Simulation summary

When a neutral sulfur-site vacancy (site 3 of 3) in HfMoS3Te in P3m1, No. 156 (24 atoms per supercell) is calculated with rev-vdW-DF2 (remark: doubtful: the average over energy may be far from the value at the Fermi level itself, and can even change the other way), the DOS near E_F (about ±0.4 eV) is 0.356 states/eV per atom.
We ran DFT-r2SCAN on ordered Hf0.5Ti0.5N in P4/mmm, No. 123 and found that its DOS near E_F (about ±0.4 eV) is 0.405 states/eV per atom.
We ran DFT-r2SCAN on a neutral tantalum-site vacancy in TaWMo2N4 in P2/m, No. 10 (32 atoms per supercell) and found that its DOS near E_F (about ±0.4 eV) is 0.417 states/eV per atom.
When a gold atom occupying a platinum lattice site in Ir3Pt in Cmmm, No. 65 (substituted fraction x = 1/8) is calculated with vdW-DF-cx, the DOS near E_F (about ±0.4 eV) is 1.235 states/eV per atom.
We ran DFT-PBEsol on a neutral C interstitial in rock-salt HfN in Fm-3m (32-atom cell) and found that its DOS near E_F (about ±0.4 eV) is 0.255 states/eV per atom.
When CoNi3Ge2Si2 in Pm, No. 6 is calculated with rSCAN, the DOS near E_F (about ±0.4 eV) is 0.317 states/eV per atom.
When In substituting for Ge in A15 V3Ge in Pm-3n (1 in 8) is calculated with DFT (LDA) (remark: doubtful), the DOS near E_F (about ±0.4 eV) is 1.169 states/eV per atom.
When a neutral tungsten-site vacancy (next to 4 C and 1 N) in W2Cr2CN in P4mm, No. 99 (24 atoms per supercell) is calculated with DFT-PBE, the DOS near E_F (about ±0.4 eV) is 0.494 states/eV per atom.
When a neutral sulfur-site vacancy (site 4 of 4) in Hf2S2TeSe in P3m1, No. 156 (36 atoms per supercell) is calculated with optB88-vdW (remark: doubtful), the DOS near E_F (about ±0.4 eV) is 0.302 states/eV per atom.
We ran DFT-PBE on a cadmium atom occupying a tin lattice site in Cu2SnBi in P-6m2, No. 187 (substituted fraction x = 1/8) and found that its DOS near E_F (about ±0.4 eV) is 0.407 states/eV per atom.
When a carbon atom occupying a nitrogen lattice site (site 3 of 3) in Al4N3P in P3m1, No. 156 (dopant: C, 16.7%) is calculated with rSCAN, the DOS near E_F (about ±0.4 eV) is 0.101 states/eV per atom.
When TaW in Cmmm, No. 65 is calculated with DFT-PBEsol, the DOS near E_F (about ±0.4 eV) is 0.699 states/eV per atom.
We ran DFT-PBE on S substituting for P (next to 6 Nb) in TaNb3AsP3 in Pmm2 (8.33% S) (remark: doubtful: the average over energy may be far from the value at the Fermi level itself, and can even change the other way) and found that its DOS near E_F (about ±0.4 eV) is 0.260 states/eV per atom.
We ran DFT-PBEsol on a cadmium atom occupying a silver lattice site (next to 9 Ag and 3 Sn) in Ag2AuSn in P3m1, No. 156 (dopant: Cd, 5.56%) and found that its DOS near E_F (about ±0.4 eV) is 0.352 states/eV per atom.
We ran DFT-r2SCAN on Ga substituting for Si (site 2 of 6) in Si6C5Ge in Cm (16.7% Ga) and found that its DOS near E_F (about ±0.4 eV) is 0.079 states/eV per atom.
When ordered In0.5Al0.5As in P-3m1, No. 164 is calculated with DFT-r2SCAN (remark: doubtful), the DOS near E_F (about ±0.4 eV) is 0.325 states/eV per atom.
When neutral titanium on the tin site in TiSnSe4 in P-3m1, No. 164 (24 atoms per supercell) is calculated with PBE+D3(BJ), the DOS near E_F (about ±0.4 eV) is 0.365 states/eV per atom.
When Hf4TaC5 in I4/m, No. 87 is calculated with DFT-PBEsol, the DOS near E_F (about ±0.4 eV) is 0.188 states/eV per atom.
When Au2Cu2InSn3 in P3m1, No. 156 is calculated with r2SCAN+D3(BJ)-ATM+SOC, the DOS near E_F (about ±0.4 eV) is 0.293 states/eV per atom.
We ran DFT (LDA) on CoAg in R-3m and found that its DOS near E_F (about ±0.4 eV) is 1.189 states/eV per atom, its spin polarization near the Fermi level is -72.80 % and its maximum site-projected spin moment is 1.660 μ_B.
We ran DFT-PBE on a phosphorus atom occupying a nitrogen lattice site in Ti3CN2 in P-3m1, No. 164 (dopant: P, 12.5%) and found that its DOS near E_F (about ±0.4 eV) is 0.385 states/eV per atom.
When an antimony atom occupying a silicon lattice site (next to 3 Ge, 2 Si and 5 Ti) in ordered TiGe0.75Si1.25 in C2, No. 5 (dopant: Sb, 20%) is calculated with DFT-r2SCAN, the DOS near E_F (about ±0.4 eV) is 0.312 states/eV per atom.
When Ag2CuAl9 in P4/mmm, No. 123 is calculated with DFT-PBEsol, the DOS near E_F (about ±0.4 eV) is 0.365 states/eV per atom.
When Co substituting for Ni (14-fold site) in Mg3Ni20B6 in Fm-3m (1 in 20) is calculated with DFT-PBEsol (remark: doubtful), the DOS near E_F (about ±0.4 eV) is 0.771 states/eV per atom and the spin polarization near the Fermi level is -12.12 %.